First-principles data

According to HSE06, CaPtAs2O8 in C2/m has a calculated E<sub>g</sub> (direct) of 3.514 eV.